SiO2 on Si0.75Ge0.25(001) pseudomorphic to Si, Si dangling bond (backed by two Si and one Ge, a model of the Pb1 centre) near the interface, 1.0 Å into the Si0.75Ge0.25 from interface 1, total charge 0, reaction: Si• + HCl → Si-Cl + H
functional: HISS
remark: one path at one site in one model; not checked against measurements
initial-state energy on the reaction path, measured from the bare neutral dangling bond and isolated HCl: 0.17 eV
final-state energy relative to the isolated neutral dangling bond and gas-phase HCl: 1.41 eV
energy of the separated products relative to the separated reactants: 1.39 eV

gas-phase ion-pair formation e⁻ + SeH(NMe2) → SeH⁻ + NMe2⁺ + e⁻
functional: PBE0-D3(BJ)//ωB97X-D3(BJ)
remark: not checked against measurements; a ground state's spin is unsure; the ion is taken intact, though it has a lower isomer
thermodynamic threshold energy at 0 K: 8.55 eV

amorphous oxide of In and Zn in the atomic ratio 1:5, O atom (neighbours Zn at 1.90 Å (which has 4 O), Zn at 2.00 Å (4 O), Zn at 2.00 Å (3 O), In at 2.37 Å (6 O); 3.14 Å from the defect) at interstitial H (charge -1; as H on metal; nearest metals Zn at 1.7 Å, Zn at 1.9 Å, Zn at 2.3 Å, Zn at 2.6 Å and Zn at 3.1 Å)
functional: LAK on r²SCAN geometries
remark: such values missed their lab check; a learned potential made the glass; usually not the lowest form at this charge
nuclear quadrupole coupling constant C_Q of ¹⁷O: 5.13 MHz
asymmetry parameter η of the electric field gradient tensor: 0.25

Ti_Hf in an amorphous-HfO2 stack with Ti3AlC(001) electrodes on both sides, 2.2 Å from the outermost atomic plane of the electrode at interface 1, coordinated by 1 Al and 5 O, 7.2×10¹³ cm⁻²
functional: DFT-PBEsol
remark: one site in one model; includes a wider rearrangement of the stack; the oxide holds a little charge at the Fermi level; only its sign was checked against measurements
Δφbn (positive if EWF rises): 0.15 eV

free-standing (111) slab of polar orthorhombic (Pca21) HfO2 with 4 cation layers, P ∥ c, F⁻(ads) on the P+ face and substitutional F_O on the P− face, 1 of each per 45 Å² cell
functional: HSE06 on r²SCAN+rVV10 geometries
remark: not checked against measurements
surface energy γ (mean of both faces, relative to the crystal and free HF and H2O at 0 K): 0.78 J m⁻²
total energy referenced to the monoclinic (P21/c) bulk crystal and isolated HF and H2O at T = 0 K: 346.6 meV per cation
E_rel of the parent crystal (reference: bulk monoclinic P21/c): 72.4 meV per cation
per-pair energy of placing charges on the bare film's surfaces by reaction with HF and elimination of H2O (negative means energetically favourable): -3.010 eV
E_vac(P+ face) − E_vac(P− face): 0.66 eV
ionisation energy minus that of the adsorbate-free film (taken from the bulk valence band edge, mean of both sides): 0.26 eV

2-atom Pt cluster on Ru(0001), with a full layer of H in fcc hollows, lowest-energy isomer located, incl. any surface reaction
functional: RPBE
remark: the same calculation in r2SCAN+rVV10 missed its lab check; it reacts with the surface, and a lower structure may well be missing
Eb/n relative to isolated adatoms (positive = attractive): 0.59 eV
formation energy per atom with respect to bulk metal: 0.49 eV
E_bind per atom, free-atom reference (positive = stable): 4.34 eV

amorphous-phase InGaZnO4, O atom (bonded to 2 In and 1 Ga; 2.60 Å from the defect) at an O vacancy holding two H (charge 0; as two H on metals; the missing O was bonded to 3 In and 1 Zn; nearest metals Zn at 1.9 Å, In at 2.2 Å, In at 2.2 Å, In at 2.3 Å and Zn at 3.0 Å)
functional: HSE06 on r²SCAN geometries
remark: such values missed their lab check; a learned potential made the glass
nuclear quadrupole coupling constant C_Q of ¹⁷O: 4.20 MHz

elementary step CH3C(C)NCHC* + O* → CH2C(C)NCHC* + OH* on Ni(111)
functional: rev-vdW-DF2
remark: not checked against measurements
ΔE_rxn (species adsorbed separately): 0.78 eV

bare TiN(100), reaction Ru(dmbd)(CO)3 → Ru(dmbd)(CO)2* + CO* (Ru(dmbd)(CO)3 = tricarbonyl(2,3-dimethylbutadiene)ruthenium) at a full inhibitor layer of acetylacetone (enol) (bound by Hacac → C5H7O2* + ½ H2; 3.4 per nm²), less one molecule per cell,, 1.78 nm² cell
functional: optB88-vdW//r²SCAN+rVV10
remark: not checked against measurements; its electronic state is in doubt
reaction barrier from the adsorbed state: 1.23 eV

Hf atom occupying an Ta site in amorphous Ta4N5, site-averaged
functional: DFT-r2SCAN
remark: not checked against measurements; a learned potential made the glass
E_sub with μ_Hf and μ_Ta set to the bulk elements: -1.19 eV

gas-phase reaction WO2I2 → WO2I + I
functional: CCSD(T)//PBE0-D3(BJ)
bond dissociation enthalpy (BDE) at 298 K: 310.8 kJ mol⁻¹

bare Mo(110), C atom (bonded to 3 H and C; one of 4 alike) of intact adsorbed SiH3(NiPr2), coverage 0.89 per nm²
functional: r²SCAN ΔSCF on r²SCAN+rVV10 geometries
remark: not checked against measurements; at best metastable, as a reacted form is lower
chemical shift of the carbon 1s binding energy relative to C with 3 H and one C as neighbours in SiH3(NiPr2) vapour after adding the work function of the surface without adsorbate: -0.68 eV
C 1s XPS shift, initial-state part (ref. C bonded to 3 H and 1 C in SiH3(NiPr2) gas, Φ of adsorbate-free surface added): 1.22 eV
C 1s final-state shift vs. C bonded to 3 H and one C in gas-phase SiH3(NiPr2) after addition of the adsorbate-free substrate's work function: -1.90 eV